Computed values

| formula | case | theory | remark | molecular adsorption energy (negative if bound) [eV] |
|---|---|---|---|---|
| amorphous SiO2 with 4.1 OH/nm² | dichlorobis(cyclopentadienyl)hafnium adsorbed on a full inhibitor layer of bis(dimethylamino)dimethylsilane (bound by SiMe2(NMe2)2 + H* → SiC4H12N* + C2H7N; 2.1 per nm²), 1.45 nm² supercell | rev-vdW-DF2//r²SCAN+rVV10 | not checked against measurements; one patch of a glass that a learned potential made; the slab has a lower form | -0.81 |